hexagonal V4Al23 [P6_3/mmc, hexagonal] by rev-vdW-DF2 (remark: not checked against measurements) => harmonic-level free energy change on formation from the elements at 200 °C -0.150 eV atom⁻¹, harmonic-level free energy change on formation from the elements at 300 °C -0.146 eV atom⁻¹, harmonic-level free energy change on formation from the elements at 400 °C -0.142 eV atom⁻¹
amorphous SiO2 with 4.1 OH per nm², reaction O-H* + (O)2Si(SiCl3)Cl* → (O)3Si(SiCl3)* + HCl (later ligand exchange; following O-H* + Si2Cl6 → O-Si(SiCl3)Cl2* + HCl and then O-H* + O-Si(SiCl3)Cl2* → (O)2Si(SiCl3)Cl* + HCl; the grafted Si is bonded to two O of the surface; SiCl3 = trichlorosilyl), 1.45 nm² cell by transition-state theory on RPBE//r2SCAN+rVV10 (remark: r2SCAN+rVV10 missed its lab check on barriers; may be largely strain; one patch of a glass that a learned potential made) => log10 k (k in s⁻¹) at 100 °C -23.5, log10 k (k in s⁻¹) at 200 °C -16.0, log10 k (k in s⁻¹) at 300 °C -11.1, log10 k (k in s⁻¹) at 400 °C -7.6
O/Ir(111) adlayer system with atomic O, 1.03 nm² cell by rev-vdW-DF2 => Φ at 1.0 adsorbates per nm² 5.81 eV, average net Bader charge on each adsorbate at 1.0 nm^-2 -0.77 e, Φ at 3.9 adsorbates per nm² 6.01 eV, average net Bader charge on each adsorbate at 3.9 nm^-2 -0.76 e, Φ at 5.8 adsorbates per nm² 6.13 eV, average net Bader charge on each adsorbate at 5.8 nm^-2 -0.75 e
ZrO2:Ca (3.12 cat%) in the monoclinic P21/c phase with compensating V_O on 1.56% of sites, clamped to the polar phase's (001) plane at +1% biaxial strain, in its own lowest orientation, one quasi-random Zr31CaO63 cell by DFT (r2SCAN) (remark: not checked against measurements) => shortest edge length of the pseudo-cubic unit cell 5.127 Å, bpc (apc ≤ bpc ≤ cpc) 5.287 Å, length of the longest pseudocubic cell edge 5.341 Å
hcp Ru [P63/mmc], Mn on Ru's site next to a vacancy of Ru, in the lowest form on its migration path by DFT (r2SCAN) (remark: a rival form or path lies close; the same calculation in PBEsol missed its lab check) => trace of the relaxation volume tensor -4.0 Å^3
gas-phase ion-pair formation e⁻ + NbO(OMe)2 → Nb(OMe)2⁺ + O⁻ + e⁻ by CCSD(T)//ωB97X-D3(BJ) (remark: not checked against measurements; some of this molecule's thresholds have a large triples correction) => thermochemical threshold at 0 K 12.71 eV
adlayer of NH3 on the Si-terminated (011) surface of MnP-type RhSi (lattice parameters b < a < c), 1.58 nm² cell by rev-vdW-DF2 (remark: at best metastable in rev-vdW-DF2) => Φ at 5.1 adsorbates per nm² 1.91 eV, average net Bader charge on each adsorbate at 5.1 nm^-2 -0.12 e
Ruddlesden-Popper phase Ca2TiO4, stress-free, space group Pbca, the ideal Ruddlesden-Popper cell's axes a ≤ b, single domain at 0 K and fixed strain by DFT-PBEsol (remark: the same calculation in r2SCAN+rVV10 missed its lab check) => static relative permittivity along the a axis 86.3, static relative permittivity along the b axis 86.3, static permittivity parallel to the c axis 18.6
a 5-atom Ni cluster on W(110), lowest form found, unreacted with the surface by r2SCAN+rVV10 (remark: this method missed its lab check) => energy released per atom when isolated adatoms aggregate into the cluster (positive if exothermic) 0.24 eV, E_(N−1) + E1 − EN (adsorbed clusters and isolated adatom) 0.31 eV, energy per atom above the bulk-metal reference -0.12 eV, binding energy per atom relative to free atoms (positive = bound) 4.97 eV, energy required to break up into separate 3- and 2-atom clusters on the surface 0.39 eV
the reaction Mo(NH)(PF3)3* → Mo(PF3)3* + NH* on Mo/N-terminated β-Mo2N(001) by harmonic transition-state theory on RPBE//rev-vdW-DF2 => log₁₀ of the forward rate constant kf (s⁻¹) at 200 °C 9.3, log₁₀ of the forward rate constant kf (s⁻¹) at 300 °C 10.1, log₁₀ of the forward rate constant kf (s⁻¹) at 400 °C 10.6, base-10 logarithm of the per-site reverse rate constant in s⁻¹ at 300 °C and unit coverages 8.1
half-Heusler MgAuSn [F-43m, cubic], r2SCAN structure by r2SCAN + SOC => ballistic-limit conductance per cross-sectional area, current crossing the (001) plane 0.582 ×10¹⁵ S/m², ballistic-limit conductance per cross-sectional area, current crossing the (110) plane 0.584 ×10¹⁵ S/m², ballistic-limit conductance per cross-sectional area, current crossing the (111) plane 0.611 ×10¹⁵ S/m²
aqueous cleavage of the Si-O bond of SiF-O at a corner of the cage Si4O6, whose other corners bear H (a cluster model of SiO2) by acid hydrolysis with H3O⁺, 3 further explicit waters, etchant at 1 mol/L, a second alternative to the lowest path found, associative path by PBE0-D3(BJ)/SMD//B3LYP-D4 (remark: this method missed its lab check; probably too high, as the hydronium must stay beside the bond) => Gibbs energy of activation at 25 °C taken as the largest increase from the reactants or any preceding minimum 65.4 kJ/mol
amorphous InGaZnO4 of low density (4.75 g/cm³), O atom (bonded to 2 In, 1 Ga and 1 Zn; 3.41 Å from the defect) at an O vacancy holding one H (charge +1; as H on metal; the missing O was bonded to 1 In and 2 Ga; nearest metals In at 2.0 Å, Ga at 2.7 Å, Ga at 2.9 Å, Zn at 3.2 Å and Zn at 3.3 Å) by DFT (r2SCAN) (remark: not checked against measurements; a learned potential made the glass; includes a lasting rearrangement of the glass; without the cell's charged background, about 0.2 eV higher per unit of positive charge; with the core hole its sign may differ) => O 1s BE shift (initial state only) vs. mean O BE of the defect-free film 0.22 eV, O 1s binding energy shift in the initial-state approximation, relative to the same atom without the defect 0.07 eV
transition state of the gas-phase reaction Ru(C6H6) + Si(NH2)4 → RuH(NHSi(NH2)3)(C6H6), singlet path; second reactant: a molecular model of an amino group; surface modeled: silicon nitride by ωB97X-D3(BJ) (remark: another of the model's groups binds in the highest saddle, which may lie too low) => imaginary frequency magnitude 1219 cm-1, Ru–N bond length (additional bond between the reactants) 2.19 Å, order of the additional ruthenium-nitrogen bond between the two reacting species from Mayer analysis 0.42, sum of Hirshfeld charges on the atoms of the first reactant 0.05 e
isolated Ru atom on a single WSe2 layer by r2SCAN+rVV10 (remark: this method missed its lab check on metal adatoms) => E_ads (vs. isolated atom, negative = bound) -2.164 eV
bare C54-TiSi2(001) slab, reaction Hf(NMe2)4 → Hf(NMe2)3* + NMe2* (Hf(NMe2)4 = tetrakis(dimethylamido)hafnium) at a full inhibitor layer of pyridine (bound by pyridine → C5H4N* + H*; 3.8 per nm²), 1.57 nm² cell by r2SCAN+rVV10 (remark: not checked against measurements; an unconfirmed saddle; the inhibitors move aside, over an unknown barrier; the slab has a lower form) => apparent activation energy relative to the separated reactants 1.97 eV, activation barrier from the adsorbed state 2.72 eV, change in transition-state energy on inhibition, inhibited minus uninhibited, most favourable site on each surface 4.79 eV